Q: What does r2SCAN give for a Ga-for-Si substitution (GaSi) in Zn2SiO5 (space group Imm2, orthorhombic) (sublattice concentration 1/4)?
A: The cell parameter a is 7.741 Å, the unit cell dimension b is 11.14 Å, the unit cell dimension c is 5.163 Å, the average of the 4 shortest interatomic distances from the doping site is 1.819 Å and the relative variation of the volume per atom is 2.499 %.

Q: What does r2SCAN give for Zr2O (space group P-31m)?
A: The cell parameter a is 5.629 Å and the unit cell dimension c is 5.210 Å.

Q: What does r2SCAN give for Sr2Zn3InAl4 (space group P-4m2, tetragonal)?
A: The cell parameter a is 4.381 Å and the unit cell dimension c is 11.25 Å.

Task: estimate the r2SCAN result for Si substituting for Ga in Ca3Ir2Ga (space group R-3c) (1 in 4).
Answer: cell parameter a 8.420 Å, unit cell dimension c 14.40 Å, average of the 2 shortest interatomic distances from the doping site 2.239 Å and relative variation of the volume per atom -0.218 %

Q: What does r2SCAN give for a Ga-for-Si substitution (GaSi) (site 1 of 4) in HfW2TiSi4 (space group Pm, monoclinic) (sublattice concentration 1/16)?
A: The cell parameter a is 4.893 Å, the unit cell dimension b is 4.005 Å, the unit cell dimension c is 6.160 Å, the average of the 10 shortest interatomic distances from the doping site is 2.680 Å and the relative variation of the volume per atom is 0.484 %.

Q: What does r2SCAN give for CsCl-type PdIn?
A: The cell parameter a is 3.266 Å, the ρ is 10.54 g cm⁻³, the average nearest-neighbor distance ⟨dNN⟩ is 2.829 Å and the average nearest-neighbor distance around Pd (CN = 8) is 2.829 Å.
When it is measured, a = 3.25 Å (B2).

Task: estimate the r2SCAN result for CsReCl6 (space group R-3, rhombohedral).
Answer: cell parameter a 9.442 Å, unit cell dimension c 8.922 Å, ρ 3.846 g cm⁻³, average nearest-neighbor distance ⟨dNN⟩ 2.486 Å and shortest interatomic contact 2.320 Å

Q: What does r2SCAN give for a Fe-for-Ru substitution (FeRu) in TaRuRhNi (space group Pmmm, orthorhombic) (sublattice concentration 1/8)?
A: The cell parameter a is 3.683 Å, the unit cell dimension b is 3.824 Å, the unit cell dimension c is 3.881 Å, the average of the 12 shortest interatomic distances from the doping site is 2.680 Å and the relative variation of the volume per atom is -0.219 %.

Task: estimate the r2SCAN result for Ti substituting for Sc (12-fold site) in Sc6RhAs2 (space group P31m) (1 in 18).
Answer: cell parameter a 7.342 Å, unit cell dimension c 3.843 Å, average of the 12 shortest interatomic distances from the doping site 2.993 Å and relative variation of the volume per atom -1.037 %

Q: What does r2SCAN+D3(BJ) give for a F-for-S substitution (FS) (site 2 of 3) in Hf3Ta2S3Se7 (space group P3m1, trigonal) (sublattice concentration 1/9)?
A: The cell parameter a is 3.595 Å, the unit cell dimension c is 30.60 Å, the average of the 3 shortest interatomic distances from the doping site is 2.317 Å and the relative variation of the volume per atom is -0.821 %.

Q: What does PBEsol give for In7GaAsSb7 (space group P1, triclinic)?
A: The cell parameter a is 4.541 Å, the unit cell dimension b is 4.541 Å and the unit cell dimension c is 29.74 Å.

Task: estimate the r2SCAN result for Zn7Ga3 (space group P-1, triclinic).
Answer: cell parameter a 3.826 Å, unit cell dimension b 4.974 Å and unit cell dimension c 8.558 Å

Q: What does r2SCAN give for CaYPd8B2 (space group P-31m, trigonal)?
A: The cell parameter a is 5.404 Å and the unit cell dimension c is 7.537 Å.

Q: What does r2SCAN give for ZrRu17 (space group P-6m2) (far pair)?
A: The cell parameter a is 8.196 Å, the unit cell dimension c is 8.599 Å and the minimum distance between the two zirconium atoms is 4.299 Å.

Q: What does r2SCAN give for a Cd-for-Zn substitution (CdZn) (next to 4 Te) in HgZnSeTe (space group P-4m2, tetragonal) (sublattice concentration 1/8)?
A: The cell parameter a is 4.355 Å, the unit cell dimension c is 12.30 Å, the average of the 4 shortest interatomic distances from the doping site is 2.793 Å and the relative variation of the volume per atom is 1.347 %.

Task: estimate the r2SCAN result for a Ru-for-Ga substitution (RuGa) (site 2 of 3) in In5Ga3P5Sb3 (space group P1, triclinic) (sublattice concentration 1/6).
Answer: cell parameter a 4.206 Å, unit cell dimension b 7.323 Å, unit cell dimension c 14.48 Å, average of the 4 shortest interatomic distances from the doping site 2.470 Å and relative variation of the volume per atom -0.472 %

Task: estimate the HSE06 result for a Pb-for-Sn substitution (PbSn) in ZnSnPAs (space group I212121, orthorhombic) (with 25% lead).
Answer: cell parameter a 5.776 Å, unit cell dimension b 5.807 Å, unit cell dimension c 11.64 Å and average of the 4 shortest interatomic distances from the doping site 2.641 Å

Task: estimate the PBEsol result for Ca3Gd4O9 (space group R3, rhombohedral).
Answer: cell parameter a 5.802 Å and unit cell dimension c 25.26 Å

Task: estimate the PBEsol result for a Ti-for-Co substitution (TiCo) in B2 CoFe (sublattice concentration 1/16) (remark: doubtful).
Answer: cell parameter a 2.808 Å, average of the 8 shortest interatomic distances from the doping site 2.459 Å and relative variation of the volume per atom 0.682 %

Q: What does r2SCAN give for Sc4Ga3Si (space group Pmm2, orthorhombic)?
A: The cell parameter a is 3.811 Å, the unit cell dimension b is 4.041 Å and the unit cell dimension c is 10.11 Å.

Q: What does r2SCAN+D3(BJ) give for Mo3ReS4Se4 (space group P3m1, trigonal)?
A: The cell parameter a is 3.234 Å and the unit cell dimension c is 25.17 Å.

Task: estimate the r2SCAN result for a Cu-for-Ni substitution (CuNi) in PtPdNi2Si2 (space group P4mm, tetragonal) (sublattice concentration 1/8).
Answer: cell parameter a 3.550 Å, unit cell dimension c 6.037 Å, average of the 12 shortest interatomic distances from the doping site 2.557 Å and relative variation of the volume per atom 0.726 %

Task: estimate the r2SCAN+D3(BJ) result for a S-for-O substitution (SO) (next to 2 Cd and 2 Sn) in MgCd2Sn3O6 (space group P1, triclinic) (sublattice concentration 1/12).
Answer: cell parameter a 5.641 Å, unit cell dimension b 5.473 Å, unit cell dimension c 7.622 Å, average of the 4 shortest interatomic distances from the doping site 2.551 Å and relative variation of the volume per atom 4.665 %

Task: estimate the r2SCAN result for a Pt-for-Pd substitution (PtPd) (next to 3 Ge and 9 Pd) in Pd25Ge9 (space group P-3, trigonal) (sublattice concentration 1/25).
Answer: cell parameter a 7.398 Å, unit cell dimension c 10.69 Å, average of the 12 shortest interatomic distances from the doping site 2.758 Å and relative variation of the volume per atom 0.177 %

Task: estimate the r2SCAN result for a Pt-for-Mn substitution (PtMn) in CuMn2Se4 (space group I41/amd, tetragonal) (sublattice concentration 1/8).
Answer: cell parameter a 7.395 Å, unit cell dimension c 10.47 Å, average of the 6 shortest interatomic distances from the doping site 2.529 Å and relative variation of the volume per atom 0.166 %

Task: estimate the r2SCAN result for Hg substituting for Cd (site 1 of 2) in Cd3ZnTe4 (space group I-42m) (1 in 12).
Answer: cell parameter a 6.451 Å, unit cell dimension c 12.86 Å, average of the 4 shortest interatomic distances from the doping site 2.856 Å and relative variation of the volume per atom 0.056 %

Task: estimate the r2SCAN result for an O-for-F substitution (OF) in Rb2NbF6 (space group P-3m1, trigonal) (sublattice concentration 1/18) (remark: doubtful: the cells may differ in a second way, such as a distortion that only some of them made, so their differences needn't come from the stated change).
Answer: cell parameter a 6.246 Å, unit cell dimension c 4.520 Å and relative variation of the volume per atom 1.500 %

Task: estimate the r2SCAN result for TaNi3Al2 (space group P4/mmm, tetragonal).
Answer: cell parameter a 2.832 Å, unit cell dimension c 9.332 Å, ρ 9.121 g cm⁻³, average nearest-neighbor distance ⟨dNN⟩ 2.490 Å and average nearest-neighbor distance around Ni (CN = 8) 2.540 Å

Q: What does r2SCAN give for a Cd-for-Al substitution (CdAl) (next to 8 Al and 4 Ta) in TiTaNiAl5 (space group P4/mmm, tetragonal) (sublattice concentration 1/20)?
A: The cell parameter a is 3.821 Å, the unit cell dimension c is 8.409 Å, the average of the 12 shortest interatomic distances from the doping site is 2.874 Å and the relative variation of the volume per atom is 1.478 %.

Q: What does r2SCAN give for Cd substituting for K in KNbO3 (space group Amm2) (1 in 6)?
A: The cell parameter a is 3.980 Å, the unit cell dimension b is 5.652 Å, the unit cell dimension c is 5.681 Å and the relative variation of the volume per atom is -1.785 %.

Q: What does r2SCAN give for Co6SiGe2 (space group P-62m, hexagonal)?
A: The cell parameter a is 6.600 Å and the unit cell dimension c is 2.710 Å.

Task: estimate the r2SCAN result for a La-for-Y substitution (LaY) in Y2MnIr4Si3 (space group P-4m2, tetragonal) (sublattice concentration 1/8) (remark: not the ground state).
Answer: cell parameter a 4.074 Å, unit cell dimension c 10.21 Å, average of the 16 shortest interatomic distances from the doping site 3.218 Å and relative variation of the volume per atom 0.721 %